At the DFT (LDA) level, cubic SnZrO3 (Pm-3m, cubic) shows a crystallographic density D_x of 6.228 g/cc, a mean nearest-neighbour (NN) spacing of 2.218 Å, a cell parameter a of 4.097 Å and a mean distance between the tin site and the 12 closest atoms of 2.897 Å.
According to revPBE, monoclinic In6P4AsSb (Cm, monoclinic) has a calculated E_gap of 0.0 eV.
According to DFT-PBEsol, PbSnSTe (Pmm2) has a formation enthalpy of -0.3 eV atom⁻¹.
At the PBE+U level, orthorhombic EuNi2Ga (Pnma, orthorhombic) shows a cell parameter a of 7.238 Å, a unit-cell edge length b of 6.387 Å and a lattice parameter c of 6.181 Å.
According to LAK, tetragonal WReO6 (P4/mmm, tetragonal) (uniaxial strain ∥ [001]: +3%) has a density of states within about 0.2 eV of the Fermi energy of 0.181 states/eV per atom, a strain energy of 21.36 meV atom⁻¹ and a uniaxial stress σ (positive in tension) of 16.50 GPa.
According to DFT-PBEsol, CuAu-ordered Ga2PAs (P-4m2) (+1% uniaxial strain along [001], other dimensions held) (remark: without LO-TO splitting) has a maximum zone-center phonon frequency (no LO-TO splitting) of 339 cm^-1.
At the DFT-PBEsol level, orthorhombic CoPtNi (Imm2, orthorhombic) (+2% (001) biaxial strain, out-of-plane dimension fixed) shows a magnetic moment of 1.0 μB per atom.
According to DFT (LDA), monoclinic ordered HfS1.75Se0.25 (Pm, monoclinic) (remark: doubtful) has an average electron effective mass of 0.50 m0.